When N diffusion along the coincidence interface of Ru(0001) with Si-terminated 3C-SiC(111) (matched at 4:3 surface cells, rotated by 30°, SiC strained by 1.4% and 1.4%) is calculated with GGA-PBEsol (remark: the same calculation in r2SCAN missed its lab check; an idealized interface), the E_seg relative to the most stable bulk Ru site (negative = bound) is -1.65 eV. We ran r2SCAN meta-GGA on Re diffusion along the Σ7 (21-30)[0001] symmetric tilt grain boundary in hcp Ru (remark: this method missed its lab check) and found that its E_seg relative to the most stable bulk Ru site (negative = bound) is -0.15 eV.